DFT results

Formula, Space group, System, Functional, Result, observed
Cr12 Ga2 Se24 Zn3, I-4m2, -, r2SCAN, effective density of valence states at 300 K 3.1e+20 per cm³; distance to the next valence band of its spin 0.00 eV; distance to the valence top of the other spin 0.16 eV, -
Cr1 Cu1 Se4 Sn1, Imma, Mössbauer hyperfine parameters of 119Sn, r2SCAN, isomer shift against CaSnO3 or SnO2 (Sn) 1.62 mm/s; quadrupole splitting (Sn) 0.16 mm/s; field gradient Vzz (Sn) -1.94 ×10²¹ V/m²; field gradient's asymmetry (Sn) 0.13, -
Cd1 Se1, R3m, -, HSE06, theoretical least direct gap 1.56 eV; theoretical band gap with spin-orbit coupling 1.43 eV; theoretical least direct gap with spin-orbit coupling 1.43 eV, "Cd1 Se1 (phase not stated): band gap = 1.74 eV (bulk, direct); Cd1 Se1 (α, P63mc): band gap = 1.74 eV (298 K)"
Cl6 Pb1 Rb2 Sr1, P2_1/c, -, r2SCAN+rVV10, "electrons per atom (filled shells, Rb 4p) 6.0; band centre from the valence band top (filled shells, Rb 4p) -8.92 eV; electrons per atom (filled shells, Pb 6s) 2.0; band centre from the valence band top (filled shells, Pb 6s) -5.57 eV; electrons per atom (filled shells, Pb 6p) 1.2; electrons per atom (filled shells, Cl 3p) 5.7", -